1. Ta2BP (space group #166): r²SCAN D(E) averaged from about 0.4 eV below to about 0.4 eV above EF 0.355 states/eV per atom
2. La2Pd2Pt2Ga3Al3 (space group #164): GGA-PBE D(E) averaged from about 0.4 eV below to about 0.4 eV above EF 0.410 states/eV per atom